MgCd4O5 (space group I-4) / r2SCAN+rVV10 / magnetization M 0.00 Bohr magnetons per atom
ordered SnSe₀.₇₅S₀.₂₅ (space group Pmn2₁) / r2SCAN+rVV10 / magnetization M 0.00 Bohr magnetons per atom
Rb2LiScF6 (space group Fm-3m) / r2SCAN / magnetization M 0.00 Bohr magnetons per atom
Co₂Nd₂SiC (space group Immm) / r2SCAN (remark: 4f moments left out) / magnetization M 0.00 Bohr magnetons per atom